At the r2SCAN level, MnPd4Au4 in I4/mmm shows a net magnetization of 0.39 T and a spin polarization at the Fermi level of -11 %.

At the r2SCAN+rVV10 level, PaSr2Cs3Se6 in C2/m shows a minimum protactinium–selenium bond distance d_min of 2.80 Å, a minimum strontium–selenium bond distance d_min of 3.11 Å and a minimum cesium–selenium bond distance d_min of 3.54 Å.